Calculated properties

[PBEsol] lateral Nb diffusion within the coincidence-lattice interface of Rh(111) on Ti-terminated TiN(111), 16:13 surface unit cells, twist angle 13.9°, in-plane strain in TiN of -0.4% and -0.4% (remark: the same calculation in r2SCAN missed its lab check; an idealized interface; metastable, as the host can rebuild around the defect): relative stability of the Nb_Rh–V_Rh pair (energy above the most stable Nb state there) = 1.47 eV